{"compound": "Cs2SnTeSe2", "space_group": "No. 12", "system": "119Sn Mössbauer spectrum", "method": "r²SCAN+rVV10", "isomer shift against CaSnO3 or SnO2 (Sn) [mm/s]": 1.57, "quadrupole splitting (Sn) [mm/s]": 1.08, "field gradient Vzz (Sn) [×10²¹ V/m²]": -11.7, "field gradient's asymmetry (Sn)": 0.85}
{"compound": "Sn(SCN)2", "space_group": "P-1", "system": "119Sn Mössbauer spectrum", "method": "r²SCAN+rVV10", "isomer shift against CaSnO3 or SnO2 (Sn) [mm/s]": 3.53, "quadrupole splitting (Sn) [mm/s]": 1.43, "field gradient Vzz (Sn) [×10²¹ V/m²]": -17.2, "field gradient's asymmetry (Sn)": 0.09}
{"compound": "CaY2SnN", "space_group": "No. 123", "system": "119Sn Mössbauer spectrum", "method": "r2SCAN", "isomer shift against CaSnO3 or SnO2 (Sn) [mm/s]": 1.63, "quadrupole splitting (Sn) [mm/s]": -0.20, "field gradient Vzz (Sn) [×10²¹ V/m²]": 2.41, "field gradient's asymmetry (Sn)": 0.00}
{"compound": "BaScSn", "space_group": "No. 129", "system": "119Sn Mössbauer spectrum", "method": "r2SCAN", "isomer shift against CaSnO3 or SnO2 (Sn) [mm/s]": 1.78, "quadrupole splitting (Sn) [mm/s]": -0.38, "field gradient Vzz (Sn) [×10²¹ V/m²]": 4.55, "field gradient's asymmetry (Sn)": 0.00}
{"compound": "Ti3MoSn2", "space_group": "No. 65", "system": "119Sn Mössbauer spectrum", "method": "r2SCAN", "isomer shift against CaSnO3 or SnO2 (Sn) [mm/s]": 1.61, "quadrupole splitting (Sn) [mm/s]": 0.42, "field gradient Vzz (Sn) [×10²¹ V/m²]": -4.78, "field gradient's asymmetry (Sn)": 0.62}
{"compound": "LaCdSnH", "space_group": "P4/nmm", "system": "119Sn Mössbauer spectrum", "method": "r2SCAN", "isomer shift against CaSnO3 or SnO2 (Sn) [mm/s]": 1.94, "quadrupole splitting (Sn) [mm/s]": -0.57, "field gradient Vzz (Sn) [×10²¹ V/m²]": 6.88, "field gradient's asymmetry (Sn)": 0.00}
{"compound": "SnP2", "space_group": "No. 205", "system": "119Sn Mössbauer spectrum", "method": "r2SCAN", "isomer shift against CaSnO3 or SnO2 (Sn) [mm/s]": 1.67, "quadrupole splitting (Sn) [mm/s]": 0.00}
{"compound": "Zr2Rh5Sn", "space_group": "Pbam", "system": "119Sn Mössbauer spectrum", "method": "r2SCAN", "isomer shift against CaSnO3 or SnO2 (Sn) [mm/s]": 1.33, "quadrupole splitting (Sn) [mm/s]": -0.48, "field gradient Vzz (Sn) [×10²¹ V/m²]": 5.30, "field gradient's asymmetry (Sn)": 0.75}
{"compound": "CaY2SnO6", "space_group": "No. 146", "system": "119Sn Mössbauer spectrum", "method": "r2SCAN", "isomer shift against CaSnO3 or SnO2 (Sn) [mm/s]": 0.17, "quadrupole splitting (Sn) [mm/s]": -0.10, "field gradient Vzz (Sn) [×10²¹ V/m²]": 1.19, "field gradient's asymmetry (Sn)": 0.00}
{"compound": "Ta2Nb5Sn", "space_group": "No. 139", "system": "119Sn Mössbauer spectrum", "method": "r2SCAN", "isomer shift against CaSnO3 or SnO2 (Sn) [mm/s]": 1.43, "quadrupole splitting (Sn) [mm/s]": -0.27, "field gradient Vzz (Sn) [×10²¹ V/m²]": 3.26, "field gradient's asymmetry (Sn)": 0.00}
{"compound": "La10Sn3Te3", "space_group": "No. 189", "system": "119Sn Mössbauer spectrum", "method": "r2SCAN", "isomer shift against CaSnO3 or SnO2 (Sn) [mm/s]": 1.86, "quadrupole splitting (Sn) [mm/s]": -0.54, "field gradient Vzz (Sn) [×10²¹ V/m²]": 6.10, "field gradient's asymmetry (Sn)": 0.70}
{"compound": "Pt9Ga2Sn", "space_group": "No. 123", "system": "119Sn Mössbauer spectrum", "method": "r2SCAN", "isomer shift against CaSnO3 or SnO2 (Sn) [mm/s]": 1.49, "quadrupole splitting (Sn) [mm/s]": -0.21, "field gradient Vzz (Sn) [×10²¹ V/m²]": 2.57, "field gradient's asymmetry (Sn)": 0.00}
{"compound": "La2Fe2Sn2C", "space_group": "No. 12", "system": "119Sn Mössbauer spectrum", "method": "r2SCAN", "isomer shift against CaSnO3 or SnO2 (Sn) [mm/s]": 1.83, "quadrupole splitting (Sn) [mm/s]": -1.47, "field gradient Vzz (Sn) [×10²¹ V/m²]": 16.8, "field gradient's asymmetry (Sn)": 0.59}
{"compound": "CaPd2SnSb", "space_group": "P4/nmm", "system": "119Sn Mössbauer spectrum", "method": "r2SCAN", "isomer shift against CaSnO3 or SnO2 (Sn) [mm/s]": 1.80, "quadrupole splitting (Sn) [mm/s]": 0.83, "field gradient Vzz (Sn) [×10²¹ V/m²]": -9.97, "field gradient's asymmetry (Sn)": 0.00}
{"compound": "Cu10Sn3", "space_group": "No. 176", "system": "119Sn Mössbauer spectrum", "method": "r2SCAN", "isomer shift against CaSnO3 or SnO2 (Sn) [mm/s]": 1.53, "quadrupole splitting (Sn) [mm/s]": -0.72, "field gradient Vzz (Sn) [×10²¹ V/m²]": 8.64, "field gradient's asymmetry (Sn)": 0.03}
{"compound": "TlSnSe3", "space_group": "No. 2", "system": "119Sn Mössbauer spectrum", "method": "r²SCAN+rVV10", "isomer shift against CaSnO3 or SnO2 (Sn) [mm/s]": 1.54, "quadrupole splitting (Sn) [mm/s]": 0.31, "field gradient Vzz (Sn) [×10²¹ V/m²]": 3.28, "field gradient's asymmetry (Sn)": 0.99}
{"compound": "Ca2ZnSn", "space_group": "No. 11", "system": "119Sn Mössbauer spectrum", "method": "r2SCAN", "isomer shift against CaSnO3 or SnO2 (Sn) [mm/s]": 1.85, "quadrupole splitting (Sn) [mm/s]": 0.19, "field gradient Vzz (Sn) [×10²¹ V/m²]": -2.06, "field gradient's asymmetry (Sn)": 0.75}
{"compound": "ZnIn2SnF6", "space_group": "No. 148", "system": "119Sn Mössbauer spectrum", "method": "r2SCAN", "isomer shift against CaSnO3 or SnO2 (Sn) [mm/s]": 4.37, "quadrupole splitting (Sn) [mm/s]": 1.29, "field gradient Vzz (Sn) [×10²¹ V/m²]": -15.6, "field gradient's asymmetry (Sn)": 0.00}
{"compound": "CoSn2O5", "space_group": "No. 63", "system": "119Sn Mössbauer spectrum", "method": "r2SCAN", "isomer shift against CaSnO3 or SnO2 (Sn) [mm/s]": 0.19, "quadrupole splitting (Sn) [mm/s]": 0.41, "field gradient Vzz (Sn) [×10²¹ V/m²]": -4.85, "field gradient's asymmetry (Sn)": 0.28}
{"compound": "BiSn2S4", "space_group": "No. 166", "system": "119Sn Mössbauer spectrum", "method": "r²SCAN+rVV10", "isomer shift against CaSnO3 or SnO2 (Sn) [mm/s]": 3.05, "quadrupole splitting (Sn) [mm/s]": 0.16, "field gradient Vzz (Sn) [×10²¹ V/m²]": -1.88, "field gradient's asymmetry (Sn)": 0.00}
{"compound": "Ag6In2Sn", "space_group": "No. 2", "system": "119Sn Mössbauer spectrum", "method": "r2SCAN", "isomer shift against CaSnO3 or SnO2 (Sn) [mm/s]": 2.30, "quadrupole splitting (Sn) [mm/s]": -0.44, "field gradient Vzz (Sn) [×10²¹ V/m²]": 5.26, "field gradient's asymmetry (Sn)": 0.32}
{"compound": "shandite-type Co3InSnS2", "system": "119Sn Mössbauer spectrum", "method": "r2SCAN", "isomer shift against CaSnO3 or SnO2 (Sn) [mm/s]": 2.08, "quadrupole splitting (Sn) [mm/s]": -3.52, "field gradient Vzz (Sn) [×10²¹ V/m²]": 42.5, "field gradient's asymmetry (Sn)": 0.00}
{"compound": "Sr2CeSnO6", "space_group": "P21/c", "system": "119Sn Mössbauer spectrum", "method": "r2SCAN", "isomer shift against CaSnO3 or SnO2 (Sn) [mm/s]": 0.16, "quadrupole splitting (Sn) [mm/s]": -0.11, "field gradient Vzz (Sn) [×10²¹ V/m²]": 1.19, "field gradient's asymmetry (Sn)": 0.70}
{"compound": "K4Mg2SnGe", "space_group": "Amm2", "system": "119Sn Mössbauer spectrum", "method": "r2SCAN", "isomer shift against CaSnO3 or SnO2 (Sn) [mm/s]": 2.06, "quadrupole splitting (Sn) [mm/s]": -0.29, "field gradient Vzz (Sn) [×10²¹ V/m²]": 3.44, "field gradient's asymmetry (Sn)": 0.24}
{"compound": "Ca8ZnSn2", "space_group": "No. 12", "system": "119Sn Mössbauer spectrum", "method": "r2SCAN", "isomer shift against CaSnO3 or SnO2 (Sn) [mm/s]": 1.84, "quadrupole splitting (Sn) [mm/s]": -0.48, "field gradient Vzz (Sn) [×10²¹ V/m²]": 5.28, "field gradient's asymmetry (Sn)": 0.79}
{"compound": "CaNi3Sn2", "space_group": "P63/mmc", "system": "119Sn Mössbauer spectrum", "method": "r2SCAN", "isomer shift against CaSnO3 or SnO2 (Sn) [mm/s]": 1.74, "quadrupole splitting (Sn) [mm/s]": -0.35, "field gradient Vzz (Sn) [×10²¹ V/m²]": 4.23, "field gradient's asymmetry (Sn)": 0.00}
{"compound": "Cu6AlSn", "space_group": "P-6m2", "system": "119Sn Mössbauer spectrum", "method": "r2SCAN", "isomer shift against CaSnO3 or SnO2 (Sn) [mm/s]": 1.47, "quadrupole splitting (Sn) [mm/s]": 0.06}
{"compound": "Cu4Sn2S5", "space_group": "R-3m", "system": "119Sn Mössbauer spectrum", "method": "r2SCAN", "isomer shift against CaSnO3 or SnO2 (Sn) [mm/s]": 3.74, "quadrupole splitting (Sn) [mm/s]": -0.03, "field gradient Vzz (Sn) [×10²¹ V/m²]": 0.37, "field gradient's asymmetry (Sn)": 0.00}
{"compound": "Ti3TaSn2", "space_group": "Cmmm", "system": "119Sn Mössbauer spectrum", "method": "r2SCAN", "isomer shift against CaSnO3 or SnO2 (Sn) [mm/s]": 1.60, "quadrupole splitting (Sn) [mm/s]": -0.32, "field gradient Vzz (Sn) [×10²¹ V/m²]": 3.49, "field gradient's asymmetry (Sn)": 0.79}
{"compound": "Pd5Au2Sn", "space_group": "No. 139", "system": "119Sn Mössbauer spectrum", "method": "r2SCAN", "isomer shift against CaSnO3 or SnO2 (Sn) [mm/s]": 1.55, "quadrupole splitting (Sn) [mm/s]": 0.30, "field gradient Vzz (Sn) [×10²¹ V/m²]": -3.61, "field gradient's asymmetry (Sn)": 0.00}
{"compound": "CaNi5Sn", "space_group": "No. 62", "system": "119Sn Mössbauer spectrum", "method": "r2SCAN", "isomer shift against CaSnO3 or SnO2 (Sn) [mm/s]": 1.54, "quadrupole splitting (Sn) [mm/s]": 0.62, "field gradient Vzz (Sn) [×10²¹ V/m²]": -6.81, "field gradient's asymmetry (Sn)": 0.80}
{"compound": "Ca12Pd6Sn", "space_group": "No. 204", "system": "119Sn Mössbauer spectrum", "method": "r2SCAN", "isomer shift against CaSnO3 or SnO2 (Sn) [mm/s]": 1.84, "quadrupole splitting (Sn) [mm/s]": 0.00}